First-principles data

* MgB$_2$C$_2$ in Cmce, #64: r2SCAN rms vibrational amplitude of Mg in the a direction at 298 K 0.087 angstrom, rms displacement u$_{rms}$ of Mg along [010] at T = 298 K 0.080 angstrom, r.m.s. amplitude of thermal vibration of Mg along the c-axis at T = 298 K 0.071 angstrom, rms vibrational amplitude of B in the a direction at 298 K 0.055 angstrom, rms displacement u$_{rms}$ of B along [010] at T = 298 K 0.054 angstrom, r.m.s. amplitude of thermal vibration of B along the c-axis at T = 298 K 0.074 angstrom
* orthorhombic BaCu$_2$S$_2$: r2SCAN rms vibrational amplitude of Ba in the a direction at 298 K 0.103 angstrom, rms displacement u$_{rms}$ of Ba along [010] at T = 298 K 0.087 angstrom, r.m.s. amplitude of thermal vibration of Ba along the c-axis at T = 298 K 0.088 angstrom, rms vibrational amplitude of Cu in the a direction at 298 K 0.128 angstrom, rms displacement u$_{rms}$ of Cu along [010] at T = 298 K 0.128 angstrom, r.m.s. amplitude of thermal vibration of Cu along the c-axis at T = 298 K 0.123 angstrom
* Ca5MnO6 in C2/m: r2SCAN+U rms vibrational amplitude of Ca in the a direction at 298 K 0.070 angstrom, rms displacement u$_{rms}$ of Ca along [010] at T = 298 K 0.068 angstrom, r.m.s. amplitude of thermal vibration of Ca along the c-axis at T = 298 K 0.070 angstrom, rms vibrational amplitude of Mn in the a direction at 298 K 0.084 angstrom, rms displacement u$_{rms}$ of Mn along [010] at T = 298 K 0.097 angstrom, r.m.s. amplitude of thermal vibration of Mn along the c-axis at T = 298 K 0.091 angstrom
* potassium phosphinate (KH$_2$PO$_2$) in C2/c, #15: r2SCAN rms vibrational amplitude of P in the a direction at 298 K 0.158 angstrom, rms displacement u$_{rms}$ of P along [010] at T = 298 K 0.158 angstrom, r.m.s. amplitude of thermal vibration of P along the c-axis at T = 298 K 0.150 angstrom, rms vibrational amplitude of O in the a direction at 298 K 0.150 angstrom, rms displacement u$_{rms}$ of O along [010] at T = 298 K 0.193 angstrom, r.m.s. amplitude of thermal vibration of O along the c-axis at T = 298 K 0.165 angstrom
* YTaO4 in P21/c: r2SCAN rms vibrational amplitude of O in the a direction at 298 K 0.084 angstrom, rms displacement u$_{rms}$ of O along [010] at T = 298 K 0.082 angstrom, r.m.s. amplitude of thermal vibration of O along the c-axis at T = 298 K 0.076 angstrom
* strontium iron palladium oxide Sr$_2$FePdO$_6$ in R$\bar{3}$, #148: r2SCAN+U r.m.s. amplitude of thermal vibration of O along the c-axis at T = 298 K 0.108 angstrom, O RMS displacement ⊥ c at 298 K 0.099 angstrom
* calcium lanthanum tin oxide CaLa$_2$SnO$_6$ in R$\bar{3}$, #148: r2SCAN r.m.s. amplitude of thermal vibration of O along the c-axis at T = 298 K 0.127 angstrom, O RMS displacement ⊥ c at 298 K 0.101 angstrom
* wurtz-stannite Li$_2$CdSnS$_4$: r2SCAN rms vibrational amplitude of Sn in the a direction at 298 K 0.104 angstrom, rms displacement u$_{rms}$ of Sn along [010] at T = 298 K 0.111 angstrom, r.m.s. amplitude of thermal vibration of Sn along the c-axis at T = 298 K 0.111 angstrom, rms vibrational amplitude of S in the a direction at 298 K 0.119 angstrom, rms displacement u$_{rms}$ of S along [010] at T = 298 K 0.121 angstrom, r.m.s. amplitude of thermal vibration of S along the c-axis at T = 298 K 0.122 angstrom